First-principles data

At the r2SCAN meta-GGA level, gold replacing palladium in Ge2Pd2Sr in #139 (substitution level 1/10) shows a length of lattice vector a of 4.422 angstrom, a unit-cell edge length c of 10.26 angstrom, a ⟨d⟩ from the doped site to its 4 NNs of 2.591 angstrom and a per-atom volume change ΔV/V0 of 0.764 %.